r2SCAN meta-GGA gives an O atom (bonded to 4 In; 3.55 Å from the defect) at an O vacancy holding one H (charge -1; as H on metal; the missing O was bonded to 2 In and 1 Zn; nearest metals In at 1.6 Å, In at 1.8 Å, Zn at 2.2 Å, Zn at 2.6 Å and In at 3.4 Å) in low-density a-InGaZnO$_4$ model with ρ = 5.24 g·cm⁻³ (remark: not checked against measurements; a learned potential made the glass; metals trap two of the electrons, and in HSE06 such forms are almost never as stable as charge +1; without the cell's charged background, about 0.2 eV higher per unit of positive charge; with the core hole its sign may differ) an O 1s binding energy shift in the initial-state approximation, relative to the O mean in the pristine film of 0.32 eV and an O 1s binding energy shift in the initial-state approximation, relative to the same atom without the defect of 0.08 eV.